Computed values

Y2In5Ga (Pbam)
functional: DFT (r2SCAN)
unscreened plasma energy of free electrons: 5.62 eV
least unscreened plasma energy over polarisations: 5.46 eV
lowest plasmon: 12.40 eV
plasmonic quality −ε1/ε2 at 633 nm: 0.56
sunlight absorbed by an opaque piece: 28 %
daylight through a 10 nm film: 16 %

Y5ZrIr6 (Immm)
functional: DFT (r2SCAN)
states at the Fermi level per eV per atom of its element (Y 4d): 0.17
states at the Fermi level per eV per atom of its element (Zr 4d): 0.26
states at the Fermi level per eV per atom of its element (Ir 5d): 0.42